At the r2SCAN level, a neutral C vacancy in Ti4CN3 (space group Pm-3m) (C-rich) shows an E_f (unrelaxed) of 1.25 eV and a net magnetic moment change Δμ of 0.0 μ_B.

At the r2SCAN level, a neutral N vacancy in ZnSc4N2S (space group P-6m2) (N-rich) shows an E_f (unrelaxed) of 5.14 eV and a net magnetic moment change Δμ of 0.0 μ_B.

According to r2SCAN, a neutral Mo vacancy (V_{Mo}) in W3Mo (space group Fm-3m) (at the Mo-rich extreme) has an E_f (unrelaxed) of 3.52 eV and a net magnetic moment change Δμ of 0.0 μ_B.

At the r2SCAN level, a neutral O vacancy (V_{O}) in double perovskite Eu2HoTaO6 (4e site (0.17, 0.03, 0.26), under O-rich conditions) shows an E_f (unrelaxed) of 6.93 eV and a change of net moment without the 4f moments of Ho of 0.00 μB.

At the r2SCAN level, a neutral Cu vacancy (V_{Cu}) in BaErCuS3 (space group Cmcm) (at the Cu-rich extreme) shows an E_f (unrelaxed) of 1.31 eV.

At the r2SCAN+rVV10 level, a neutral Ba vacancy (V_{Ba}) in BaMg2P2 (space group P-3m1) (at the Ba-rich extreme) shows an E_f (unrelaxed) of 6.06 eV and a net magnetic moment change Δμ of 0.0 μ_B.

At the r2SCAN level, a neutral Si vacancy (V_{Si}) in ScNi2Si2 (space group I4/mmm) (at the Si-rich extreme) shows an E_f (unrelaxed) of 2.99 eV and a net magnetic moment change Δμ of 0.0 μ_B.

According to r2SCAN, a neutral Ti vacancy (V_{Ti}) in Ti2CN (space group P4/mmm) (lattice site 1a (0 0 0), μ_Ti at the Ti-rich limit) has an E_f (unrelaxed) of 5.91 eV and a net magnetic moment change Δμ of 0.0 μ_B.

According to r2SCAN, a neutral Y vacancy (V_{Y}) in double perovskite strontium yttrium ruthenate (at the Y-rich extreme) has an E_f (unrelaxed) of 13.20 eV and a net magnetic moment change Δμ of 0.8 μ_B.

According to r2SCAN+rVV10, a neutral Sb vacancy (V_{Sb}) in Ba3Sb2O (space group Pbam) (Wyckoff site 4h, x = 0.11, y = 0.98, z = 0.5, antimony-rich growth) has an E_f (unrelaxed) of 2.40 eV.

At the r2SCAN+rVV10 level, a neutral Se vacancy (V_{Se}) in CuHg2AlSe4 (space group I-4) (at the Se-rich extreme) (remark: ends as Hg on Se's site beside a vacancy of Hg) shows an E_f (unrelaxed) of 3.35 eV and a net magnetic moment change Δμ of 0.0 μ_B.

At the r2SCAN level, a neutral Ge vacancy (V_{Ge}) in Heusler Co2FeGe (space group Fm-3m) (at the Ge-rich extreme) (remark: ends as Co on Ge's site beside a vacancy of Co) shows an E_f (unrelaxed) of 2.50 eV and a net magnetic moment change Δμ of -2 μ_B.

At the r2SCAN level, a neutral Se vacancy (V_{Se}) in Y6Ge3SeS2 (space group C2/m) (at the Se-rich extreme) shows an E_f (unrelaxed) of 4.91 eV.

According to r2SCAN, a neutral Mn vacancy (V_{Mn}) in MnFeGe (space group P-3m1) (Mn-rich growth, Wyckoff site 1b at x = 0, y = 0, z = 0.5) has an E_f (unrelaxed) of 0.84 eV and a net magnetic moment change Δμ of 4.5 μ_B.

According to r2SCAN, a neutral O vacancy (V_{O}) in In3GaO6 (space group Ia-3) (at the O-rich extreme) has an E_f (unrelaxed) of 4.41 eV and a net magnetic moment change Δμ of 0.0 μ_B.

At the r2SCAN level, a neutral Sr vacancy (V_{Sr}) in orthorhombic distrontium silicide (Sr-rich growth conditions, 4c site at fractional coordinates (0.15, 0.25, 0.58)) shows an E_f (unrelaxed) of 3.13 eV.

According to r2SCAN, a neutral Ca vacancy (V_{Ca}) in triclinic CaGe2O5 (at the Ca-rich extreme) has an E_f (unrelaxed) of 11.60 eV and a net magnetic moment change Δμ of 2 μ_B.

At the r2SCAN level, a neutral P vacancy (V_{P}) in RbNdP4O12 (rubidium neodymium tetraphosphate) (space group C2/c) (8f (0.22, 0.48, 0.44), under phosphorus-rich growth conditions) shows an E_f (unrelaxed) of 15.80 eV and a change in total magnetic moment excluding 4f moments of 1 μ_B.

According to r2SCAN, a neutral N vacancy (V_{N}) in InGaN2 (space group I-42d) (at the N-rich extreme) has an E_f (unrelaxed) of 1.83 eV.

According to r2SCAN+rVV10, a neutral Te vacancy in CdZnTe2 (space group P-4m2) (Te-rich) has an E_f (unrelaxed) of 4.07 eV and a net magnetic moment change Δμ of 0.0 μ_B.

At the r2SCAN+rVV10 level, a neutral S vacancy (V_{S}) in NbS4 (space group C2/c) (8f (0.23, 0.31, 0.76), under sulfur-rich growth conditions) shows an E_f (unrelaxed) of 1.34 eV and a net magnetic moment change Δμ of 0.0 μ_B.

At the r2SCAN level, a neutral La vacancy (V_{La}) in La6Mg23P (space group Fm-3m) (at the La-rich extreme) shows an E_f (unrelaxed) of 3.02 eV.

At the r2SCAN level, a neutral Co vacancy (V_{Co}) in MoCoB (space group Pnma) (at the Co-rich extreme) shows an E_f (unrelaxed) of 2.31 eV and a net magnetic moment change Δμ of 0.0 μ_B.

According to r2SCAN+rVV10, a neutral W vacancy (V_{W}) in WSeS (tungsten sulfoselenide) (space group P-3m1) (2d position, fractional coordinates 1/3, 2/3, 0.63, tungsten-rich environment) has an E_f (unrelaxed) of 5.68 eV.